Within AM05, ordered Zn0.5Cd1.5GePbAs4 (C2) (remark: doubtful: it includes the strain energy of another functional's geometry) is found to have an energy of mixing from Zn2GePbAs4 and Cd2GePbAs4 in the I-42m structure of 3.299 meV/atom.
Within PET-MAD-S 1.6 (machine-learned potential), ZnCdGePbAs4 (C2) is found to have an energy of mixing from Zn2GePbAs4 and Cd2GePbAs4 in the I-42m structure of 3.097 meV/atom.